compound & space group & system & theory & remark & ¹⁹F principal hyperfine coupling constant (smallest in magnitude) [MHz] & principal fluorine-19 hyperfine coupling of intermediate magnitude [MHz] & largest-magnitude ¹⁹F HFC tensor principal component [MHz] & core-polarisation correction to a_iso(¹⁹F) [MHz] \\
\hline
4H-silicon carbide & - & complex of a boron dopant on a carbon site and a fluorine dopant on a carbon site (B_C–F_C), 4H polytype, charge +1, spin 1/2, on the quasi-cubic site of C and the quasi-cubic site of C, about C1 symmetry, nucleus: F with 2 Si at 1.84 to 1.86 Å, part of the defect, 2.54 Å from the atom with the most spin & HSE & this charge is never the stable one; in a test radical the isotropic part was over 25% off the all-electron value & 1454 & 1457 & 1629 & -7.05 \\
alpha-quartz SiO2 & P3221 & P on Si's site next to interstitial F, charge +1, spin 1/2, about C1 symmetry, nucleus: F with 1 Si at 1.64 Å, part of the defect, 3.49 Å from the atom with the most spin & HSE & HSE06, which gave the structure, may spread the hole too far; in a test radical the isotropic part was over 25% off the all-electron value & -15.2 & -18.5 & 24.7 & -9.41 \\